Boltzmann equation in PET-MAD, on a structure that the potential relaxed and DFT didn't run on SrIn2O4 (strontium indium oxide) (P21/c), temperature: 300 finished: mean lattice thermal conductivity at 300 K by the Boltzmann equation in a learned potential = 1.44 W/(m K), lattice thermal conductivity in its best direction at 300 K by the Boltzmann equation in a learned potential = 1.57 W/(m K), lattice thermal conductivity in its worst direction at 300 K by the Boltzmann equation in a learned potential = 1.31 W/(m K), ratio of the best direction's lattice thermal conductivity to the worst's at 300 K by the Boltzmann equation in a learned potential = 1.20, mean lattice thermal conductivity with one isotope of each element at 300 K by the Boltzmann equation in a learned potential = 1.44 W/(m K), mean width of the phonons, as a share of their frequency, at 300 K by the Boltzmann equation in a learned potential = 3.51 %
r2SCAN run on LiVF5 (C2/c) finished: energy of formation = -3.17 eV/atom
r2SCAN+rVV10 run on Bi3Te2Se2 (R-3m) finished: density = 7.78 g/cm³, energy above competing phases = 65 meV/atom, cohesive energy = 2.84 eV/atom, states at Fermi level = 0.375 per eV per atom
isotropic Eliashberg theory in r2SCAN run on Ca-Tl compound Ca3Tl4 (R-3) finished: superconducting temperature by isotropic Eliashberg theory in r2SCAN = 1.2 K